Simulation summary

formula & space group & system & theory & remark & result \\
\hline
oxygen vacancy with an added hydrogen atom near the interface of monoclinic HfO2(001) deposited on amorphous SiO2 & - & d = 2.5 Å from interface 1 into m-HfO2 & DFT-HSE06 & one site in one model; the passivant doesn't stay bonded at the defect; its depth differs with its charge; not checked against measurements & binding energy (positive if bound) relative to interstitial H 4.7 Å into the monoclinic HfO2 (Fermi level at the VBM of monoclinic HfO2) 0.51 eV \\
one Br atom on freestanding h-BN monolayer with a 4-atom nanopore (one B and its 3 nearest neighbours missing) & - & at the landing position & RPBE-D3(0) on r2SCAN+rVV10 geometries & - & net spin magnetic moment μs 1 μB \\
unmodified MgO (100) surface & - & ordered monolayer of the alcohol C12H26O (R-OH → RO* + H*, R = dodecyl, H* on a surface anion), areal density 4.55 nm⁻², 2-molecule supercell & optB88-vdW on rev-vdW-DF2 geometries & not checked against measurements; protons moved, so the layer isn't quite the equation's product & ΔE_rxn per molecule (vs uncoated surface + gas, negative if favourable) -2.19 eV \\
Si(110) with a full monolayer of H, one bound to each top Si atom & - & C atom (in C5H3F6O2; bonded to H and 2 C) of reacted hexafluoroacetylacetone (enol) (turned into C5H3F6O2 (with H from the slab, on Si)), surface coverage 0.80 nm⁻² & r2SCAN+rVV10 & other products may be lower & d(C–H) 1.08 Å; shortest C–C bond 1.34 Å; largest bond length d(C–C) 1.50 Å; height z (z = 0 at the top heavy atom of the adsorbate-free surface) 3.4 Å \\
the gas-phase abstraction Sn(N(CH3)2)4 + CH3 → Sn(CH3NCH2)(N(CH3)2)3 + CH4 & - & - & transition-state theory with Eckart tunneling on r2SCAN-D4//ωB97X-D3(BJ) & - & log₁₀ of the second-order rate constant (cm³ molecule⁻¹ s⁻¹) in the infinite-pressure limit at 100 °C -14.3; log₁₀ of the second-order rate constant (cm³ molecule⁻¹ s⁻¹) in the infinite-pressure limit at 200 °C -14.0; log₁₀ of the second-order rate constant (cm³ molecule⁻¹ s⁻¹) in the infinite-pressure limit at 300 °C -13.7; log₁₀ of the second-order rate constant (cm³ molecule⁻¹ s⁻¹) in the infinite-pressure limit at 400 °C -13.5 \\
cubic InAl3As4 & P-43m, #215 & La_In center, ordered alloy, under the most favorable growth conditions for the defect, Δμ_La = -3.61 eV and Δμ_In = -0.74 eV relative to the elemental phases & r2SCAN with HSE06 band edges & the defect may not keep this charge in a larger cell; not checked against measurements & charge-state -1 formation energy (EF at the VB maximum) 5.13 eV \\
Na and Sc co-doped wurtzite ZnO (8.33% and 8.33% of cation sites, respectively) & - & unstressed, one Zn40Na4Sc4O48 SQS, uniform polarity inversion across the flat-layer hexagonal state & DFT (LDA) & not checked against measurements & barrier height for polarization switching 60.2 meV per formula unit; ΔE(reversed − initial), same dopant site occupancy 9.5 meV per formula unit; Ps = ΔP/2 along the c axis 78.8 μC/cm2 \\
amorphous In-Ga-Zn-O (In:Ga:Zn = 2:1:3) & - & O atom (bonded to 1 Ga and 4 Zn; 2.95 Å from the defect) at an O vacancy (charge +2; the missing O was bonded to 1 In, 1 Ga and 2 Zn; nearest metals Zn at 2.1 Å, Zn at 2.3 Å, In at 2.4 Å, Ga at 2.4 Å and Zn at 3.3 Å) & DFT-r2SCAN & not checked against measurements; a learned potential made the glass; without the cell's charged background, about 0.2 eV higher per unit of positive charge; with the core hole its sign may differ & O 1s binding energy shift in the initial-state approximation, relative to the O mean in the pristine film 0.19 eV; initial-state contribution to the O 1s binding energy shift, referenced to the same atom with no defect present 0.34 eV \\
tetragonal BaTiO3 & P4mm & Si on O's site, on the 1b site with 2 Ti neighbours at a mean 2.05 Å & DFT-r2SCAN & the perfect host is probably unstable at 0 K & minimum Si–O interatomic distance in charge state +6 1.63 Å; displacement of Si from the lattice site in charge state +6 1.70 Å \\
Al(111) (clean) & - & band of the bend of CH bonded to Al and two C (mixed with the bend of CH bonded to two C; one mode per cell) at the reacting site after the step RuCp2 → Ru(C5H5)* + C5H5*, simulation cell of 1.1 nm² & r2SCAN+rVV10 & such values missed their lab check in r2SCAN+rVV10; the product may have lower forms & band position (harmonic approximation) 735 cm⁻¹; harmonic wavenumber after deuteration (H → D) 548 cm⁻¹ \\
Rh(CH2CHCH2)3 + GeH4 → RhH(CH2CHCH2)2 + GeH3CH2CHCH2 ligand-exchange transition state in the gas phase & - & singlet-state reaction & ωB97X-D3(BJ) & - & incipient Ge–C bond distance 2.17 Å; Mayer's bond order for the nascent germanium-carbon bond 0.68 \\
initially clean W(110) surface with O at a coverage of 14.2 × 10¹⁴ cm⁻² & - & recoil ejection of O from the surface, outermost O atom with 3 O-W bonds to the surface, 7.217 eV recoil along the outward surface normal, 0.85 nm² cell, 0 K, single trajectory & r2SCAN molecular dynamics & - & magnetisation integrated within the O's atomic spheres at t = 6.04 fs 0.00 μB; magnetisation integrated within the O's atomic spheres at t = 13.99 fs 0.00 μB; magnetisation integrated within the O's atomic spheres at t = 26.02 fs 1.22 μB; magnetisation integrated within the O's atomic spheres at t = 43.04 fs 1.42 μB; magnetisation integrated within the O's atomic spheres at t = 64.04 fs 1.54 μB \\
hydroxylated α-cristobalite SiO2(101) (single silanols, 4.9 OH/nm²) & - & C atom (in C6H16O4V; bonded to H, O and 2 C; one of 2 alike) of the adsorbed product of the step O-VO(OiPr)2* + H2O → O-V(OH)2(OiPr)2* (earlier: VO(OiPr)3 binds at O-H and loses OiPr as iPrOH), surface coverage 0.61 nm⁻² & r2SCAN on r2SCAN+rVV10 geometries & the product may have lower forms & Bader charge on C in the ground state 0.51 e; q_Bader(C) with the core hole (hole charge included) -0.58 e; gain in QTAIM electron population of the adsorbate due to the core hole (exaggerates the charge transfer) 0.14; range of initial-state C 1s core-level shifts among like atoms (max − min) 0.08 eV \\
MeOH adsorbed on fluorinated bixbyite Y2O3(111), with 9.3 F per nm² & - & coverage 0.52 per nm², intact & r2SCAN+rVV10 & not checked against measurements; one of several forms of this termination & adsorption energy (negative if bound) -0.96 eV \\
amorphous In-Ga-Zn-O (In:Ga:Zn = 4:1:1) & - & O atom (bonded to 3 In; 3.08 Å from the defect) at an O vacancy with one H 3.7 Å away (charge -1; as H on metal; the missing O was bonded to 4 In; the metals nearest to the vacant site are Ga at 1.7 Å, In at 1.7 Å, In at 1.8 Å, In at 3.2 Å and Zn at 3.6 Å) & DFT-r2SCAN & not checked against measurements; a learned potential made the glass; it may ionize in a larger cell; metals trap two of the electrons, and in HSE06 such forms are almost never as stable as charge +1; without the cell's charged background, about 0.2 eV higher per unit of positive charge; with the core hole its sign may differ & O 1s binding energy shift in the initial-state approximation, relative to the O mean in the pristine film 0.29 eV; initial-state contribution to the O 1s binding energy shift, referenced to the same atom with no defect present 0.06 eV \\
orthorhombic Hf0.5Zr0.5O2(100) on amorphous Al2O3 & - & O atom (bonded to 1 Al at 1.77 Å, 1 Hf at 2.10 Å and 1 Zr at 2.10 Å; 4.8 Å from the defect's centre; 0.1 Å into the orthorhombic Hf0.5Zr0.5O2 from the interface) at interstitial O (charge -2; 3.4 Å into the amorphous Al2O3 from the interface) in a stack & PBEsol ΔSCF on HSE06 geometries & atoms' shifts narrowly missed their lab check; one small model of the interface; the alloy is an ordered stand-in; includes a wider rearrangement of the stack; a lower structure may be missing & O 1s binding energy shift with respect to the same atom without the defect -0.32 eV; O 1s ΔBE, initial-state part (with defect minus without, same atom) -0.34 eV; final-state relaxation contribution to the O 1s BE shift vs. the same atom with no defect 0.02 eV \\
rhombohedral Sb2Te3 & - & B_Te center, at the 6c position, 3 × Sb at ⟨d⟩ = 3.00 Å & HSE06 + a hydrogenic model with r2SCAN's band mass & an unsure finite-size correction; spin-orbit coupling matters here, and is left out; this method missed its lab check & (0/−1) defect level above the top of the valence band 0.00 eV; (0/−1) defect level below the bottom of the conduction band 0.47 eV \\
clean TiN(100) slab & - & Br atom (bonded to Ti of the surface; one of 2 alike) of reacted Br2 (split into 2 × Br (on Ti)), surface coverage 0.86 nm⁻² & r2SCAN on r2SCAN+rVV10 geometries & other products may be lower & Bader charge on Br in the ground state -0.66 e; q_Bader(Br) with the core hole (hole charge included) 0.01 e; gain in QTAIM electron population of the adsorbate due to the core hole (exaggerates the charge transfer) 0.38 \\
4H-SiC & - & Al_Si-Sc_Si, 4H polytype, charge -1, spin 1/2, on the hexagonal site of Si and the quasi-cubic site of Si, about Cs symmetry, nucleus: Si with 4 C at 1.83 to 1.88 Å, 1.83 Å from the atom with the most spin, mean of 2 alike & DFT-HSE06 & the isotropic part lacks core polarization & A_iso(²⁹Si) 29.8 MHz; silicon-29 dipolar hyperfine coupling constant (A∥ − A_iso)/2 0.43 MHz \\
parallel bilayer of GaSe-type AlS on GaS sliding from AbbA BccB to AbbA CaaC stacking & - & sites labeled bottom to top, uppercase for anions and lowercase for cations, strained to the same lattice parameter & optB86b-vdW & not checked against measurements & a 3.577 Å; change in the electrostatic potential jump, upper minus lower vacuum 4.8 mV; switchable vertical polarization in 2D (half the absolute difference in areal dipole density between the two states) 0.021 pC/m; peak interlayer shear stress (out of AbbA CaaC stacking) 289 MPa \\
Si(001)/SiO2/Hf0.5Zr0.5O2 stack & - & interstitial H (charge -1; 4.7 Å into the amorphous Hf0.5Zr0.5O2 from the SiO2/Hf0.5Zr0.5O2 interface nearest the channel's lower face; nearest its centre are H at 0.0 Å, Zr at 2.0 Å and Zr at 2.1 Å) in a stack & PBEsol on HSE06 geometries & atoms' shifts narrowly missed their lab check; one small model of the interface & initial-state O 1s XPS shift produced by the defect at a single atomic site 3.5 Å from its center -0.15 eV; initial-state O 1s XPS shift produced by the defect at a single atomic site 3.7 Å from its center -0.21 eV \\
shorted parallel-plate capacitor made of (0001)-oriented WZ Ga0.67Sc0.33N and (111)-oriented, titanium-terminated TiC electrodes & - & 8 cation layers thick, ordered alloy with zigzag minority-cation chains, rock-salt TiC strained to match the film, single domain & r2SCAN+rVV10 & not checked against measurements; the electrode is strained by up to 6.3%; an interface reacted & zero-field out-of-plane polarisation of the structure at the film centre, referenced to the layered hexagonal structure 114.3 μC/cm2; out-of-plane strain at the film center relative to bulk with the same in-plane lattice parameters 0.4 % \\
near-interface V_As in a pseudomorphic In0.5Al0.5As/In0.5Ga0.5As(001) heterostructure & - & 9.5 angstroms inside the In0.5Ga0.5As from interface 2, at a site with 2 Ga and 2 In bonds & DFT-HSE06 & one site in one model; one charge is only metastable; this method missed its lab check & trap energy ET − EV for the +2/+1 transition, with respect to the In0.5Al0.5As valence band -0.35 eV; (+2/+1) charge transition level below the CBM of In0.5Al0.5As 1.68 eV; trap energy ET − EV for the +1/0 transition, with respect to the In0.5Ga0.5As valence band 0.78 eV; (+1/0) charge transition level below the CBM of In0.5Ga0.5As -0.26 eV; trap energy ET − EV for the +1/0 transition, with respect to the In0.5Al0.5As valence band 1 eV; (+1/0) charge transition level below the CBM of In0.5Al0.5As 0.33 eV \\
monoclinic HfO2 & P21/c & Mg on Hf's site next to Y on Hf's site, charge 0, spin 1/2, about C1 symmetry, nucleus: O with 1 O at 1.32 Å, 1 Hf at 2.29 Å and 1 Mg at 2.30 Å, with the most spin & PBEsol on HSE06 geometries & - & a_iso(¹⁷O) -17.6 MHz; electron–nuclear dipolar coupling constant T for ¹⁷O (A∥ = A_iso + 2T) -63.7 MHz; ∫(ρ↑ − ρ↓) dV over the atom's Voronoi cell 0.367 electrons \\
Si3Ge (P-4m2) with O on 2.08% of the Si sites (7.5×10²⁰ cm⁻³) & - & ordered alloy, periodic array of neutral dopants, site beside 2 Si and 2 Ge, at the undoped r2SCAN lattice, site symmetry mm2, no spin-orbit coupling & DFT-r2SCAN & not checked against measurements; one dopant per cell can't show mixed charge states & number of mobile carriers per dopant in the bands of the host 0.00 \\
*N2H4 → *NH2NH + *H on CH2CHCH2*-precovered Ru(0001), 2.9 CH2CHCH2* nm⁻² & - & A = 1.02 nm² & harmonic transition-state theory on r2SCAN+rVV10//rev-vdW-DF2 & the same calculation in rev-vdW-DF2 missed its lab check on clean surfaces' barriers; any barrier to entering the layer is left out & log10 of the reactive sticking coefficient at 300 °C, neglecting site blocking by the layer 0.0 \\
hydroxylated hexagonal La2O3(0001), with 10.0 OH per nm² & - & O atom (in CHO2; bonded to C, and to La of the surface; accepting 3 H bonds from O) of reacted HCOOH (split into CHO2 (on La) and H (on O)), coverage 0.83 per nm² & PBEsol ΔSCF on r2SCAN+rVV10 geometries & its lab check passed, but had no case like this; one of several forms of this termination; the surface is metastable, as it has a lower form; the substrate's O line converged slowly; other products may be lower; a little less sure, as it converged slowly & EB(O 1s) − EB(substrate O 1s) 2.95 eV \\
rutile SnO2 & P42/mnm, #136 & Co_Sn center, total magnetic moment 1 μB for q = 0 and 2 μB for q = -1, metastable configuration at q = -1 & DD-r2SCAN & a lower electronic state was found; from an extrapolated curve; such barriers missed their lab check, and real ones can be far lower & classical activation energy for electron capture at charge 0, from the CC diagram 0.31 eV \\
Mo(110), with half a layer of O in threefold hollows (2×1), then modified (added Cl: 3.6 per nm²) & - & recoil ejection of Cl from the surface, kick along the outward normal to the Cl atom, which has 3 Cl-Mo bonds to the surface and is outermost, 1.12 nm² cell at 0 K & DFT-r2SCAN & - & mean length of its Cl–Mo bonds with the surface prior to the kick 2.56 Å; pre-kick Bader charge of the kicked Cl -0.51 e; average net atomic charge (Bader) per Mo atom bonded to it before the recoil is applied 0.57 e \\
reaction Ru(EtCp)2* → Ru(cyclo[C(CHCH3)CHCHCHCH])(EtCp)* + H* on Al-terminated RuAl(100) precovered with 1.2 (EtCp) per nm² & - & A = 1.61 nm² & harmonic transition-state theory on RPBE//rev-vdW-DF2 & the layer rearranges into a higher form than its reference, and a lower one may exist; the search may have missed a lower arrangement of the layer; may be too fast, as any rise to the separated fragments isn't counted; the reactant is unbound in this method, so this means little & log10 of the rate constant of the forward reaction in s⁻¹ at 200 °C -5.8; log10 of the rate constant of the forward reaction in s⁻¹ at 300 °C -2.6; log10 of the rate constant of the forward reaction in s⁻¹ at 400 °C -0.4 \\
gas-phase ligand exchange between GeH3CH3 and Al(CH3)3 to form GeH2(CH3)2 and AlH(CH3)2 & - & - & PW6B95-D3(BJ)//ωB97X-D3(BJ) & not checked against measurements & molar reaction enthalpy ΔrH at T = 298 K 14.9 kJ mol⁻¹ \\
perovskite BaZrO3 with 1 Al for Zr and 1 interstitial H in 8 formula units & - & lowest arrangement found, stress-free, space group P1, pseudocubic axes a ≤ b ≤ c & DFT-PBEsol & not checked against measurements; functionals disagree on whether it's polar; includes local shifts around the defects & average a-axis polar displacement of zirconium atoms 0.010 Å; mean polar off-centring of zirconium along the b axis 0.000 Å; mean polar displacement Δ_Zr along c 0.036 Å \\